Computed values

beta-Si3N4 in P63/m, C on Si's site next to O on N's site by HSE06 (remark: C_Si–O_N(-7) can rearrange into a lower defect; the host may rearrange around C_Si–O_N(-7); C_Si–O_N(-7) may not be converged; some electrons of C_Si–O_N(-7) may be the host's own; shallow levels aren't counted) -> minimum stable charge -7 e
monoclinic zirconia in P21/c, substitutional Cl impurity at the O site by HSE06 (remark: shallow levels aren't counted) -> minimum stable charge -1 e
HfO2 in Pca21, Al on Hf's site next to Al on Hf's site by HSE06 (remark: shallow levels aren't counted) -> minimum stable charge -2 e
β-gallium oxide, substitutional C impurity at the O site next to a Li interstitial by HSE06 (remark: shallow levels aren't counted) -> minimum stable charge -1 e
corundum (alumina), substitutional Hf impurity at the Al site by HSE06 (remark: some electrons of Hf_Al(-2) may be the host's own; shallow levels aren't counted) -> minimum stable charge -2 e
cassiterite (tin dioxide), substitutional N impurity at the O site by HSE06 (remark: shallow levels aren't counted) -> minimum stable charge -1 e
α-quartz germanium dioxide, substitutional N impurity at the O site next to an O vacancy by HSE06 (remark: N_O–v_O(-1) has rearranged away from the named sites; shallow levels aren't counted) -> minimum stable charge -1 e
zinc-blende aluminum arsenide, substitutional Te impurity at the As site next to an As vacancy by HSE06 (remark: the host may rearrange around Te_As–v_As(-1); Te_As–v_As can rearrange into a lower defect; shallow levels aren't counted) -> minimum stable charge -1 e